DFT results

formula	space group	system	theory	remark	theoretical electronic band gap [eV]	lab value
Sr3AsClBr2	P4/mmm	-	DFT-PBEsol	-	1.4	-
tetragonal RuNiAl2	#123	+2% biaxial strain in the (100) plane	DFT-PBEsol	-	0.0	-
tetragonal bromine	#139	-	HSE06+D3(BJ)	-	0.0	-
Pb2SnS3	Pmmn	-1% biaxial strain in the (001) plane	evGW0@r2SCAN	-	1.2	-
monoclinic VTiNbS6	#8	-0.75% uniaxial strain along [010]	DFT (LDA)	-	0.0	-
trigonal MgPbSnS3	#156	-	PBE0	-	1.2	-
monoclinic C6H8As2	#14	at 4 GPa	PBEsol+D3(BJ)	-	0.8	-
cubic LiVPtZn	#216	-	PBEsol+DMFT	-	0.0	-
trigonal TlGaSSe	#156	+0.75% uniaxial strain along [1-100]	B1WC	doubtful: the step to a band edge, which was taken from another method's bands, may not hold here	0.9	-
tetragonal NaLiCrO4	#82	-	DD-RSH-CAM	-	7.5	-
orthorhombic Ga7N3P3As	#44	-	DFT-HSE06	-	0.6	-
monoclinic scandia	#12	+3.6% shear strain between [001] and [010]	DFT-PBEsol	-	3.8	unstrained Sc2O3 (cubic, Ia-3): band gap 6.0 eV